Simulation summary

PBEsol run on Co (#194), surface step with line direction [-12-10] on the (10-10) plane, unreconstructed, terrace ending in a close pair of planes, one layer high, from the vicinal (30-31) surface with terraces 11.9 Å wide, lowest-energy edge termination in PBEsol, whose least coordinated atom is Co with 8 neighbours, mean over the Co atoms with 10 neighbours within 2.92 Å finished: atomic shift from the bulk-truncated position perpendicular to the vicinal plane (positive toward the vacuum) = 0.03 Å, mean bond-length relaxation (d − d_bulk)/d_bulk = -0.2 %, centroid of the occupied d-projected DOS with respect to E_F = -2.10 eV, site-resolved magnetic moment = 1.65 Bohr magnetons
PBEsol run on Pt (#225), loosely packed step along the [11-2] direction on the (111) facet, unreconstructed, one layer high, from the vicinal (132) surface with terraces 5.5 Å wide, for the Pt atom with 8 neighbours within 3.32 Å finished: atomic shift from the bulk-truncated position perpendicular to the vicinal plane (positive toward the vacuum) = -0.09 Å, mean bond-length relaxation (d − d_bulk)/d_bulk = -1.5 %, centroid of the occupied d-projected DOS with respect to E_F = -2.73 eV
r²SCAN run on SrO (Fm-3m), (111) surface, 17.9 Å slab, relaxed in the 1×1 cell, cut between atomic planes 1.49 Å apart, with Sr outermost on one side and O on the other, on the side cut with O outermost, for the Sr atom 1.09 Å below the outermost atom (remark: may depend on the slab's thickness) finished: z − z_bulk (z along the outward surface normal) = 0.11 Å, magnitude of the lateral shift from the unrelaxed bulk position = 0.00 Å, net Bader charge = 1.56 e, minimum Sr-O distance = 2.373 Å, site-resolved magnetic moment = 0.01 Bohr magnetons
r²SCAN run on ruthenium oxide (RuO2) (#136), (0 0 1) surface plane, rutile-type structure, 15.5 Å slab, relaxed in the 1×1 cell, cut between atomic planes 1.55 Å apart, with Ru and O outermost on both sides, for the Ru atom 1.36 Å below the outermost atom finished: z − z_bulk (z along the outward surface normal) = 0.11 Å, magnitude of the lateral shift from the unrelaxed bulk position = 0.00 Å, net Bader charge = 1.85 e, minimum Ru-O distance = 1.912 Å
r²SCAN run on InGaZnO4 (R3m), (0001) surface, cation-ordered R3m structure, 17.2 Å slab, relaxed in the 1×1 cell, cut between atomic planes 1.96 Å apart, with O outermost on one side and Ga and O on the other, on the side cut with O outermost, for the O atom 2.36 Å below the outermost atom (remark: a lower structure may be missing; may depend on the slab's thickness) finished: z − z_bulk (z along the outward surface normal) = -0.04 Å, magnitude of the lateral shift from the unrelaxed bulk position = 0.00 Å, net Bader charge = -1.27 e, minimum O-Zn distance = 2.045 Å, site-resolved magnetic moment = 0.03 Bohr magnetons
r²SCAN run on BeTe (F-43m), (110) surface, 20.0 Å slab, relaxed in the 1×1 cell, cut between atomic planes 2.00 Å apart, with Be and Te outermost on both sides, for the Be atom 2.09 Å below the outermost atom finished: z − z_bulk (z along the outward surface normal) = 0.07 Å, magnitude of the lateral shift from the unrelaxed bulk position = 0.02 Å, net Bader charge = 1.52 e, minimum Be-Te distance = 2.458 Å
r²SCAN run on MoP (P-6m2), (11-20) surface, WC-type structure, 16.2 Å slab, relaxed in the 1×1 cell, cut between atomic planes 1.62 Å apart, with Mo and P outermost on both sides, for the outermost P atom (remark: r2SCAN probably overstates the clean faces' magnetism; may depend on the slab's thickness) finished: z − z_bulk (z along the outward surface normal) = 0.15 Å, magnitude of the lateral shift from the unrelaxed bulk position = 0.12 Å, net Bader charge = -0.70 e, minimum P-Mo distance = 2.441 Å, site-resolved magnetic moment = 0.01 Bohr magnetons
r²SCAN run on ZrO2 (P42/nmc), (100) surface, tetragonal structure, 18.0 Å slab, relaxed in the 1×1 cell, cut between atomic planes 1.80 Å apart, with Zr and O outermost on both sides, for the Zr atom 1.57 Å below the outermost atom (remark: may depend on the slab's thickness) finished: z − z_bulk (z along the outward surface normal) = 0.40 Å, magnitude of the lateral shift from the unrelaxed bulk position = 0.68 Å, net Bader charge = 2.66 e, minimum Zr-O distance = 2.032 Å